Simulation summary

Sr$_2$CuO$_3$ (distrontium cuprate) (space group Immm, no. 71) / BLYP / density of states within about 0.2 eV of the Fermi level 0.118 states/eV per atom
InPt$_3$ (space group I4/mmm, no. 139), +1.6% uniaxial deformation along [110] / LDA / density of states within about 0.2 eV of the Fermi level 0.849 states/eV per atom / mean Fermi velocity 3.355 10⁵ m/s / energy relative to the unstrained cell 1.724 meV/atom / uniaxial stress, positive in tension 1.953 GPa
BaMg2Ag4 (space group I4/mmm) / WC / density of states within about 0.2 eV of the Fermi level 0.328 states/eV per atom
RuTi$_3$ (space group Immm, no. 71) / WC / density of states within about 0.2 eV of the Fermi level 1.124 states/eV per atom / mean Fermi velocity 2.589 10⁵ m/s